Calculations on interstitial Si in wurtzite indium(III) nitride (P63mc) with DD-RSH-CAM + a hydrogenic model with r²SCAN's band mass (remark: an unsure finite-size correction; a lower state may be missing; this method missed its lab check) yield a (4+/3+) CTL above the VBM of 0.60 eV, a (4+/3+) CTL below the CBM of 0.09 eV, a (3+/2+) CTL above the VBM of 0.63 eV, a (3+/2+) CTL below the CBM of 0.05 eV, a (2+/+) CTL above the VBM of 0.66 eV and a (2+/+) CTL below the CBM of 0.02 eV.
Calculations on gaseous SiCl2Br⁻ (singlet, anion of: bromodichlorosilyl radical) with ωB97X-D3(BJ) yield a r(Si-Cl) (center to ligand) of 2.180 Å, a distance between Si and Br of 2.375 Å, a Br–Si–Cl angle of 97 deg and a θ_Cl-Si-Cl of 97 deg.
With harmonic transition-state theory on RPBE//rev-vdW-DF2, we obtain for the reaction CH2* + O* → CH* + OH* on Rh(211) a log₁₀(k1/s⁻¹), forward step, per site with θ = 1 for each adsorbed reactant, T = 200 °C of 0.4, a log₁₀(k1/s⁻¹), forward step, per site with θ = 1 for each adsorbed reactant, T = 300 °C of 2.4, a log₁₀(k1/s⁻¹), forward step, per site with θ = 1 for each adsorbed reactant, T = 400 °C of 3.9 and a log10 of the reverse rate constant in s⁻¹ at 300 °C, per site at unit coverages of -1.0.
With HSE, we obtain for a defect pair of a vacancy and interstitial F in diamond cubic silicon (charge 0, spin 1/2, about Cs symmetry, nucleus: Si with 4 Si at 2.35 to 2.36 Å, 3.72 Å from the atom with the most spin) a net unpaired spin inside the atomic Voronoi polyhedron of 0.040 electrons, a spin-up minus spin-down s occupation in the atom's PAW sphere of 0.004 electrons, a net p-electron spin within the atom's projector augmented-wave sphere of 0.012 electrons and an atomic d spin population ρd (PAW sphere) of 0.002 electrons.